Simulation summary

[HSE06] monoclinic arsenic selenide, B dopant on a Se site (B_Se), 4e Wyckoff site, 2 As neighbours, mean distance 2.41 Å: dNN(B–Se) at q = +1 = 2.02 Å, B dopant offset from the lattice site at q = +1 = 1.85 Å, dNN(B–Se) at q = -1 = 2.01 Å, B dopant offset from the lattice site at q = -1 = 2.02 Å
[r2SCAN+rVV10] Ge(100)-(2×1) surface made up of H–Ge–Ge–OH dimers with all OH groups on one side of the row, band of the Si-O stretch of O bonded to Ge and Si (mixed with the Ge-O stretch of O bonded to Ge and Si; one mode per cell) at the reacting site after the step O-H* + SiMe3(NMe2) → O-SiMe3* + HNMe2, in-plane cell area of 1.3 nm² (remark: not checked against measurements; this method's intensities are noisy on Si and Ge, and weak ones by twofold or more; the product may have lower forms): IR intensity per cell with the field normal to the surface = 160 km/mol
[B3LYP-D4/C-PCM] third intermediate in the aqueous cleavage of the Si-N bond of Si(NH2)3-NHSiH3 (a cluster model of silicon nitride) by water (helped by acetic acid), 3 further explicit waters, etchant at 1 mol/L, associative path; at this point: adduct: Si-N bond distance (bond to the leaving group) = 1.989 Å, Si–O bond distance (new bond) = 1.669 Å, angle of the new bond relative to the bond to the leaving group = 86 °
[r2SCAN ΔSCF on r2SCAN+rVV10 geometries] TiN(111) with a mixed O/OH termination (O:OH = 2:1) filling all sites of the next N layer, Cl atom (bonded to Mo, and to Ti of the surface; Cl-Mo 2.61 Å, Cl-surface Ti 2.39 Å) of intact adsorbed MoOCl4, coverage 1.08 × 10¹⁴ cm⁻² (remark: its lab check passed, but had no case like this; an idealized termination; a bond of the surface opens): Cl 2p3/2 core-level binding energy (CLBE, Fermi-level reference, aligned to one measured peak) = 198.52 eV
[r2SCAN+rVV10] clean Ru(0001) surface, reaction Ru(EtCp)2 → C14H17Ru* + H* (by C-H scission; Ru(EtCp)2 = bis(ethylcyclopentadienyl)ruthenium) at a full inhibitor layer of pentanenitrile (bound by BuCN → C5H8N* + ½ H2; 2.5 per nm²), A = 1.57 nm² per cell (remark: not checked against measurements): reaction energy with the products still adsorbed, referenced to the separated reactants = -0.37 eV
[r²SCAN] amorphous In-Ga-Zn-O (In:Ga:Zn = 5:1:3), Zn atom (bonded to 4 O; 3.98 Å from the defect) at an O vacancy holding two H (charge +2; as one H on metal and a hydroxyl; the missing O was bonded to 3 In and 1 Zn; nearest metals In at 2.0 Å, In at 2.5 Å, In at 2.6 Å, Zn at 2.6 Å and In at 3.6 Å) (remark: such values missed their lab check; a learned potential made the glass): electric quadrupole interaction constant C_Q(⁶⁷Zn) = 18.5 MHz, quadrupolar asymmetry parameter ηQ = 0.11
[ωB97M-V/SMD//B3LYP-D4 with 12 explicit outer waters plus a DLPNO-CCSD(T) correction found without them] reaction [TaCl(OH)₄(H₂O)](aq) ⇌ [TaOCl(OH)₃(H₂O)]⁻(aq) + H⁺(aq) (remark: the same calculation in ωB97M-V/SMD missed its lab check; the method's mean absolute error on like measurements is 1.9 log units): pKa (25 °C) = 0.5
[RPBE ΔSCF on r2SCAN+rVV10 geometries] clean Ir(111) surface, Cl atom (bonded to 3 Ir of the surface) of reacted GeCl4 (split into Cl3Ge (on Ir) and Cl (on Ir)), coverage 0.98 × 10¹⁴ cm⁻² (remark: not checked against measurements; other products may be lower): ΔEB(Cl 2p3/2) relative to Ge-bonded Cl in GeCl₄ gas with the surface's pre-adsorption work function added = -2.22 eV
[RPBE//rev-vdW-DF2] decomposition of chemisorbed or physisorbed CH₂N to surface-bound HCN and H on Al/Sc-terminated Al₃Sc(111): forward activation barrier from the adsorbed reactant = 1.08 eV
[r2SCAN+rVV10] non-crystalline ZrSiO₄, reaction Zr-O + H2O → Zr-OH + H-O of one molecule with one Zr-O bond, at one representative 2.23 Å Zr–O bond, attacked Zr coordinated by 7 O, leaving O by 4 Zr at 97°, 109° and 140° to that bond (remark: barely checked against measurements; a learned potential made the glass; other bonds change too; probably about 0.2 eV too low, to judge by coupled cluster on molecules; the search is unsure in glasses with a metal; includes the molecule's move from another atom, where it may react more easily; the attacked bond doesn't fully break): reaction barrier measured from the molecule's most stable state beside the bond = 1.76 eV
[r2SCAN+rVV10] F-terminated α-cristobalite SiO₂(101) surface (4.9 F/nm²) after replacement of 1.8 O atoms per nm² with 2 F each, surface area of 1.63 nm² per cell: number of broken back bonds per cell = 0.0
[r2SCAN+rVV10] Ta(NMe2)5 adsorbed on Si(100)-(2×1), with one H on each dimer atom, adsorbed without dissociation, 0.85/nm²: total Bader charge summed over the adsorbate atoms, net of nuclear charge = -0.01 e, adsorption-induced vacuum level shift = -0.35 eV
[r2SCAN-D4/SMD//B3LYP-D4] rupture of the Si–N linkage of Si(NH₂)₃-NHSiH₃, a molecular model of silicon nitride, by HF together with H₃PO₄ in aqueous medium, microsolvated by 3 additional H2O, c(preassociated etchant) = 1 mol/L, competing associative path, not the lowest path found (remark: this method missed its lab check; the vibrations don't confirm a saddle; ωB97M-V's Si-N barriers are far below those from measured etch rates): ΔG‡(25 °C, largest rise from reactants or any earlier minimum) = 97.1 kJ mol⁻¹
[r²SCAN] single interstitial Ge atom in a-WN, relaxed from the largest voids, site-averaged (remark: a learned potential made the glass): QB(Ge), relaxed site = 0.47 e, volume enclosed by the zero-flux surfaces around Ge at its equilibrium site = 14.0 Å^3, magnetic moment on Ge at its relaxed site = 0.0 Bohr magnetons, first-neighbour distance of the Ge atom at its local energy minimum = 2.14 Å
[RPBE//rev-vdW-DF2] reaction 7 CuAl2(s) + Al(C2H5)3(g) → 2 Al4C3(s) + 7 CuAl(s) + 15/2 H2(g) (remark: this method missed its lab check, putting depositions too far uphill): ΔE_rxn (electronic) = 1.91 eV, ΔrG at 200 °C, pi = 1 bar for every gas = -2.39 eV, ΔrG at 300 °C, pi = 1 bar for every gas = -2.96 eV, ΔrG at 400 °C, pi = 1 bar for every gas = -3.54 eV
[r²SCAN] tungsten disilicide (I4/mmm), C11b, compression ∥ [001], all other σij = 0 (remark: past the first instability in r2SCAN): compressive Cauchy stress at a compressive strain of 30% = 469.2 GPa